Simulation summary

With r²SCAN, we obtain for Ba6In2O [Fm-3m] an electrons per atom (filled shells, O 2p) of 5.3 and a band centre from the Fermi level (filled shells, O 2p) of -4.41 eV. With r²SCAN, we obtain for Sc4PdPt2Zn [R-3m] a mean Bader basin volume (Sc) of 10.7 Å³, a mean Bader basin volume (Pd) of 23.1 Å³, a mean Bader basin volume (Pt) of 28.7 Å³ and a mean Bader basin volume (Zn) of 19.7 Å³.